Computed values

Within r2SCAN meta-GGA, a ThCr2Si2-type HoFe2Si2(100) slab (3.9-Å-thick slab) (remark: doubtful: the cell isn't fully relaxed) is found to have a net magnetization of 1.71 μ_B/atom.
a MnCoCdSi(110) slab [P4mm, #99] (7.8-Å-thick slab) was studied in DFT-LDA, where its net magnetization equals 0.73 μ_B/atom.